| compound | symmetry | system | functional | result |
|---|---|---|---|---|
| Co | P63/mmc | cleavage through a sheet of Mo on Co sites in the (0001) plane, 4.78 Mo per nm² or 1 per 4 primitive cells of the plane, neutral cell, cut between atomic planes 1.98 Å apart | PBEsol | decohesion stress at 2.2 Å opening without atomic relaxation 6.47 GPa |
| Al (aluminium) | Fm-3m | (111) cleavage through a layer of substitutional Sb on Al sites, 3.63 Sb atoms/nm² (1 per 4 primitive surface cells), charge-neutral supercell, cleaved between atomic layers 2.30 Å apart | r2SCAN | decohesion stress at 0.25 Å opening without atomic relaxation 7.49 GPa; decohesion stress at 0.45 Å opening without atomic relaxation 9.28 GPa; decohesion stress at 0.65 Å opening without atomic relaxation 8.72 GPa; decohesion stress at 0.9 Å opening without atomic relaxation 7.20 GPa; decohesion stress at 1.4 Å opening without atomic relaxation 4.53 GPa; decohesion stress at 2.2 Å opening without atomic relaxation 2.13 GPa |